DFT results

1. ZnInAlSeTe3 (space group P1): MACE-MPA-0 (machine-learned potential) shear modulus (Hill average) 17.55 GPa, Young's modulus (Hill average) 44.63 GPa, Poisson's ratio (Hill average) 0.271, longitudinal speed of sound in a polycrystal 3.341 km/s, transverse speed of sound in a polycrystal 1.871 km/s, elastic Debye temperature 196.0 K
2. Ta5Nb5Mn2 (space group Pmm2), Pmm2 ordering, 52% unlike pairs: MACE-MPA-0 (machine-learned potential) shear modulus (Hill average) 58.90 GPa, Young's modulus (Hill average) 160.3 GPa, energy relative to the Pmmm order 11.37 meV/atom, Poisson's ratio (Hill average) 0.361, longitudinal speed of sound in a polycrystal 4.741 km/s, transverse speed of sound in a polycrystal 2.213 km/s
3. CaScIn6 (space group P4/mmm): PET-OMat-S (machine-learned potential) shear modulus (Hill average) 18.37 GPa, Young's modulus (Hill average) 48.32 GPa, elastic constant C11 64.45 GPa, elastic constant C12 34.67 GPa, elastic constant C13 32.91 GPa, elastic constant C33 62.03 GPa
4. SnPb4S3Se2 (space group I4/mmm): GGA-PBEsol shear modulus (Hill average) 31.28 GPa, Young's modulus (Hill average) 79.18 GPa, elastic constant C11 95.90 GPa, elastic constant C12 58.86 GPa, elastic constant C13 13.36 GPa, elastic constant C33 143.8 GPa
5. rhombohedral aluminum carbide: GGA-PBEsol shear modulus (Hill average) 114.2 GPa, Young's modulus (Hill average) 278.6 GPa, elastic constant C11 330.5 GPa, elastic constant C12 120.6 GPa, elastic constant C13 54.51 GPa
6. Fe2PtNi3 (space group R-3m): MACE-MPA-0 (machine-learned potential) shear modulus (Hill average) 73.09 GPa, Young's modulus (Hill average) 195.0 GPa, elastic constant C11 298.0 GPa, elastic constant C12 149.5 GPa, elastic constant C13 123.3 GPa, elastic constant C33 373.7 GPa
7. Cs2RbAsF6 (space group Fm-3m): GGA-PBEsol shear modulus (Hill average) 11.72 GPa, Young's modulus (Hill average) 31.53 GPa, elastic constant C11 71.51 GPa, elastic constant C12 15.21 GPa, elastic constant C44 5.91 GPa
8. La3ScPt4 (space group P4/mmm), on the lattice of Ca3ScPt4: SevenNet-0 (machine-learned potential) shear modulus (Hill average) 14.51 GPa, Young's modulus (Hill average) 42.02 GPa, elastic constant C11 139.7 GPa, elastic constant C12 128.2 GPa, elastic constant C13 141.7 GPa, elastic constant C33 161.6 GPa
9. Cr4BC (space group I422): MACE-MPA-0 (machine-learned potential) shear modulus (Hill average) 208.6 GPa, Young's modulus (Hill average) 520.1 GPa, elastic constant C11 662.5 GPa, elastic constant C12 203.7 GPa, elastic constant C13 205.2 GPa, elastic constant C33 539.3 GPa
10. InOBr (space group Pmmn): PBEsol+D3(BJ) shear modulus (Hill average) 25.46 GPa, Young's modulus (Hill average) 65.05 GPa, Poisson's ratio (Hill average) 0.278
11. Cs2TlInCl6 (space group P4/mmm): PET-OMAD-S (machine-learned potential) shear modulus (Hill average) 8.78 GPa, Young's modulus (Hill average) 23.40 GPa, elastic constant C11 45.94 GPa, elastic constant C12 11.87 GPa, elastic constant C13 12.08 GPa, elastic constant C33 45.75 GPa
12. CoAg7 (space group Fm-3m), on the lattice of CoPd7: PET-OMat-S (machine-learned potential) shear modulus (Hill average) 47.23 GPa, Young's modulus (Hill average) 130.6 GPa, elastic constant C11 215.8 GPa, elastic constant C12 170.5 GPa, elastic constant C44 76.90 GPa, Poisson's ratio (Hill average) 0.383
13. Nb3Co2NiSi3 (space group P3m1): MACE-MPA-0 (machine-learned potential) shear modulus (Hill average) 54.72 GPa, Young's modulus (Hill average) 146.8 GPa, elastic constant C11 216.7 GPa, elastic constant C12 112.5 GPa, elastic constant C13 124.8 GPa, elastic constant C33 235.1 GPa
14. FeMg5Cd (space group Ama2): SevenNet-l3i5 (machine-learned potential) (remark: not the ground state) shear modulus (Hill average) 11.09 GPa, Young's modulus (Hill average) 30.64 GPa, Poisson's ratio (Hill average) 0.381, longitudinal speed of sound in a polycrystal 4.138 km/s, transverse speed of sound in a polycrystal 1.814 km/s, elastic Debye temperature 223.2 K
15. Hf8Si (space group I4/mmm): MACE-MPA-0 (machine-learned potential) shear modulus (Hill average) 36.72 GPa, Young's modulus (Hill average) 100.1 GPa, elastic constant C11 167.6 GPa, elastic constant C12 87.38 GPa, elastic constant C13 109.8 GPa, elastic constant C33 144.8 GPa
16. MgCoFe2B (space group P4/mmm): GGA-PBEsol (remark: doubtful: the cell is unstable against strain in DFT) shear modulus (Hill average) 89.27 GPa, Young's modulus (Hill average) 229.0 GPa, elastic constant C11 368.3 GPa, elastic constant C12 83.46 GPa, elastic constant C13 77.75 GPa, elastic constant C33 366.6 GPa